Computed values

With DFT-r2SCAN, we obtain for a rhenium atom occupying a molybdenum lattice site in molybdenite (molybdenum disulfide) (space group P63/mmc) (net spin 0 μB at charge +1 and 1 μB at charge 0) (remark: such barriers missed their lab check, and real ones can be far lower) a classical hole capture barrier at charge 0 from the configuration coordinate diagram of 0.37 eV. Calculations on an iron atom occupying a silicon lattice site in zinc-blende SiGe (an ordered alloy, charge -1, spin 5/2, about Td symmetry, nucleus: Si with 4 Ge at 2.39 to 2.40 Å, 3.93 Å from the atom with the most spin, mean of 12 alike) with r²SCAN on HSE06 geometries (remark: the ground state is unsure) yield a N↑ − N↓ in the atom's Voronoi cell of 0.032 electrons. Calculations on the ligand transfer F* + SiHCl(CH3)2 → Cl* + SiHF(CH3)2, which hands Cl to a top Hf atom (originally bonded to 6 F) on HfF4(100) surface (1.52 nm² cell) with r²SCAN+rVV10 (remark: not checked against measurements) yield a relative energy of the most stable bound configuration found, referenced to the separated reactants of -1.38 eV and an energy of the separated products relative to the most strongly bound state found of 1.23 eV. With optB88-vdW//rev-vdW-DF2, we obtain for the reaction Ni(Me-amd)2(g) → Ni(s) + 2 C2H4(g) + 4 HCN(g) + 3 H2(g) (Me-amd: N,N'-dimethylacetamidinate) (remark: this method missed its lab check, putting depositions too far uphill) an electronic energy change of the reaction, ΔE of 6.81 eV, a ΔrG at 200 °C, pi = 1 bar for every gas of 0.23 eV, a ΔrG at 300 °C, pi = 1 bar for every gas of -0.91 eV and a ΔrG at 400 °C, pi = 1 bar for every gas of -2.06 eV. With r²SCAN + T-matrix and Boltzmann transport, we obtain for a copper atom occupying a carbon lattice site in beta-silicon carbide (charge +2, 1 unpaired electron, no free-carrier scattering, 1e20 defects/cm³) (remark: this method missed its lab check on dopants that give free carriers; the defect's scattering is probably a little low; leaves out scattering by the defect's spin or reorientation; may not be converged in the phonon mesh; rough, as its electronic state depends on the k-points) a relative lowering of the 300 K lattice thermal conductivity of 72 % and a 1/κ_defective − 1/κ_pristine at 300 K of 5.1 m K/kW. Calculations on an In atom (bonded to 5 O; 2.79 Å from the defect) at interstitial H (charge -1; as H on metal; nearest metals Zn at 1.7 Å, Ga at 1.9 Å, Ga at 2.8 Å, In at 2.8 Å and Zn at 2.9 Å) in amorphous indium gallium zinc oxide with an atomic ratio of In:Ga:Zn = 1:3:6 with DFT-r2SCAN (remark: such values missed their lab check, which had only other elements; a learned potential made the glass; usually not the lowest form at this charge) yield a QCC C_Q for In-115 of -100 MHz and a η (EFG) of 0.73. With r²SCAN+rVV10, we obtain for the band of the O-H stretch of hydrogen-bonded OH bonded to two Hf (the lower in wavenumber of 2 such; one mode per cell) at the reacting site before the step O-H* + O-HfCl3* → (O)2HfCl2* + HCl (earlier: HfCl4 binds at O-H and loses Cl as HCl; one surface proton had also moved) on hydroxylated (001) face of monoclinic-phase HfO2 with bridge-bonded OH at an areal density of 7.6 nm⁻² (1.1 nm² cell) (remark: such values missed their lab check in r2SCAN+rVV10; rough for a hydrogen-bonded group) an anharmonic wavenumber ν̃_anh (Morse approximation) of 2857 cm⁻¹. With DD-PBE0 on HSE06 geometries, we obtain for a manganese atom occupying a hafnium lattice site in HfZrO4 (HZO) (space group Pc) (polar orthorhombic phase, Hf and Zr in alternate (001) planes, charge -2, spin 5/2, about C1 symmetry, nucleus: Mn with 6 O at 2.09 to 2.34 Å, part of the defect and with the most spin) (remark: transition-metal guests' couplings missed their lab check; the orbital term is left out, and may be large) an A_iso(⁵⁵Mn) of -158 MHz and an axial hyperfine constant b(⁵⁵Mn) (A∥ = A_iso + 2b) of 0.91 MHz. Calculations on the gas-phase dissociative electron attachment e⁻ + SnMe3(O2CH) → SnMe2(O2CH) + CH3⁻ with CCSD(T)//ωB97X-D3(BJ) (remark: not checked against measurements) yield a thermochemical reaction threshold ΔE(0 K) of 2.97 eV. Calculations on an O atom (bonded to 3 Ga at 1.86 to 1.89 Å) in amorphous indium gallium zinc oxide with an atomic ratio of In:Ga:Zn = 1:4:1 (defect-free, quenched sample 4) with LAK on r²SCAN geometries (remark: such values missed their lab check; a learned potential made the glass) yield a ¹⁷O quadrupolar coupling constant C_Q of 5.45 MHz. With RPBE//r²SCAN+rVV10, we obtain for the etch step (*Si)2SiF2 + Br2(g) → (*Si)SiBrF2 + *SiBr (Br2 breaking the Si-Si back bond; once the site has reacted with 1 F2) on fluorine-terminated silicon (111) with one Si-F bond per top-layer atom (1.15 nm² cell) (remark: r2SCAN+rVV10 missed its lab check on barriers; a lower path may exist; an adsorbed atom starts beneath the surface) an activation barrier relative to the adsorbed reactants of 0.93 eV, an ETS (relative to separated reactants) of 1.13 eV and a largest energy rise from any state to a later one on the reaction profile (overall barrier) of 1.13 eV. Calculations on thermal ALD of Ru on Ru(0001) from Ru(Me-amd)2(CO)2, then O2 (doses: 10 Pa for 2 s then 100 Pa for 10 s, with 5 s purges, Me-amd: N,N'-dimethylacetamidinate) with a mean-field microkinetic model on r²SCAN+rVV10//rev-vdW-DF2 (worse than guessing on published processes) (remark: this model missed its lab check; the precursor already loosens a ligand as it lands; the model has no sink for the precursor's carbon, so any that stays limits growth; self-limited growth, with solid C favoured) yield a net Ru GPC at 200 °C of 0.89 atoms/nm². With RPBE//rev-vdW-DF2, we obtain for SiH3SiHSiH3* on CsCl-structured RuSi(110), Ru/Si-terminated, precovered with 7.2 Cl nm⁻² (0.97 nm² cell) (remark: the same calculation in rev-vdW-DF2 missed its lab check on clean surfaces; the surface itself rearranges; the layer rearranges into a higher form than its reference, and a lower one may exist; an adsorbate has partly split; an adsorbed state may be short-lived) a ΔEf [SiH4(g)/H2(g) reference] of -0.05 eV. Calculations on the Cu adatom on pseudomorphic 2 ML Co/Rh(111) with transition-state theory on r²SCAN+rVV10 with PBEsol's prefactor (remark: not checked against measurements; the search for paths was incomplete; a lower site may have been missed; the adatom is metastable, as it's lower once it enters or rearranges the surface; the added element's arrangement is assumed) yield a k_hop per path along the easiest direction (T = 25 °C) of 2.3e+10 s⁻¹ and a k_hop per path along the easiest direction (T = 100 °C) of 5.8e+10 s⁻¹. Calculations on CH2CCHCCH adsorbed on the Ir (100) facet with detailed balance with unit sticking on r²SCAN+rVV10//rev-vdW-DF2 (remark: the same calculation in rev-vdW-DF2 missed its lab check on binding energies) yield a log10 of the desorption rate constant in s⁻¹ at 200 °C of -47.2, a log10 of the desorption rate constant in s⁻¹ at 300 °C of -35.4 and a log10 of the desorption rate constant in s⁻¹ at 400 °C of -27.1. With DFT-r2SCAN, we obtain for an O atom (bonded to 2 In and 2 Zn; 3.77 Å from the defect) at an O vacancy holding two H (charge +2; as one H on metal and a hydroxyl; the missing O was bonded to 3 In and 1 Zn; nearest metals In at 2.1 Å, In at 2.1 Å, In at 2.6 Å, Zn at 2.9 Å and In at 3.2 Å) in amorphous indium-zinc oxide (2:1 In:Zn) (remark: not checked against measurements; a learned potential made the glass; without the cell's charged background, about 0.2 eV higher per unit of positive charge; with the core hole its sign may differ) an initial-state O 1s core-level shift (CLS) from the mean O binding energy in the defect-free film of 0.22 eV and a change in the atom's initial-state O 1s binding energy on introducing the defect of 0.30 eV.